Compound & Symmetry & Functional & Fermi-level density of states [per eV per atom] \\
\hline
ScTaPd6 & P4/mmm & DFT-r2SCAN & 0.24 \\
Rh$_{3}$Ba$_{4}$O$_{10}$ & P2$_{1}$/c, monoclinic & DFT-r2SCAN & 0.26 \\
CoThGe & Cmcm, orthorhombic & DFT-r2SCAN & 0.63 \\
PtNi$_{2}$La & R$\bar{3}$m, rhombohedral & DFT-r2SCAN & 0.73 \\
BiCu$_{4}$Mg & F$\bar{4}$3m, cubic & DFT-r2SCAN & 0.27 \\
Au$_{6}$Pd$_{2}$Sc & C2/m, monoclinic & DFT-r2SCAN & 0.29 \\
Ag$_{3}$Rb$_{4}$Cl$_{10}$ & I4/mmm, tetragonal & r2SCAN+rVV10 & 0.26 \\
AlCuLaCa & F$\bar{4}$3m, cubic & DFT-r2SCAN & 0.75 \\
Ga$_{2}$IrTi$_{3}$ & C2/c, monoclinic & DFT-r2SCAN & 0.70 \\
CaSr$_{6}$Ba$_{12}$ & R$\bar{3}$, rhombohedral & DFT-r2SCAN & 1.07 \\
Sc$_{3}$As$_{2}$P & P$\bar{3}$m1, trigonal & DFT-r2SCAN & 0.11 \\
In$_{14}$Mg$_{20}$K$_{3}$ & Pm$\bar{3}$m, cubic & DFT-r2SCAN & 0.21 \\
Al1 Hf4 N2 Sn1 & P$\bar{6}$m2 & DFT-r2SCAN & 0.33 \\
Al$_{4}$Ag$_{4}$Y$_{3}$ & Immm, orthorhombic & DFT-r2SCAN & 0.48 \\
AlCu$_{4}$Sr$_{2}$Ge$_{3}$ & P$\bar{4}$m2, tetragonal & DFT-r2SCAN & 0.41 \\
Ta2Pd9Sn & P4/mmm & DFT-r2SCAN & 0.59 \\
tetragonal Fe$_{8}$Sr$_{8}$O$_{23}$ & - & r2SCAN+U & 0.070 \\
Mg3In4Bi5 & C2/m & r2SCAN+rVV10 & 0.34 \\
CuNi$_{2}$ & I4/mmm, tetragonal & DFT-r2SCAN & 0.68 \\
Sn$_{2}$Sr$_{6}$Ge & P$\bar{6}$2m, hexagonal & DFT-r2SCAN & 0.015 \\
In$_{2}$Au$_{8}$Mn & Immm, orthorhombic & DFT-r2SCAN & 0.34 \\
Ga$_{3}$Rh$_{2}$Mg & Cmmm, orthorhombic & DFT-r2SCAN & 0.29 \\
Mg$_{2}$Sb & I4/mmm, tetragonal & DFT-r2SCAN & 0.20 \\
Sn$_{6}$AuPt & C2/m, monoclinic & DFT-r2SCAN & 0.50 \\
Sr2NiPd3As4 & P-4m2 & DFT-r2SCAN & 0.53 \\
Pd$_{2}$LaGeSi & I4mm, tetragonal & DFT-r2SCAN & 0.50 \\
Zr2Fe2Zn & Immm & DFT-r2SCAN & 0.80 \\
Hg2TeS & P-4m2 & r2SCAN+rVV10 & 0.008 \\
Pt$_{3}$Ca$_{4}$Ge & Pmm2, orthorhombic & DFT-r2SCAN & 0.47 \\
RhMnCaSi$_{2}$ & I$\bar{4}$m2, tetragonal & DFT-r2SCAN & 0.36 \\
AgYGe$_{2}$ & P4/mmm, tetragonal & DFT-r2SCAN & 0.39 \\
SnPrLi & P6$_{3}$mc, hexagonal & DFT-r2SCAN & 0.19 \\